Formula & Space group & Method & Calculated E_g [eV] \\
\hline
CsNaMn2As2 & P4mm, no. 99 & r2SCAN+rVV10 & 0.65 \\